VMn2S6 in C2/m, no. 12 by r2SCAN+rVV10 => net magnetization 0.00 μ_B/atom
VCoP in Pnma by DFT (r2SCAN) => net magnetization 0.00 μ_B/atom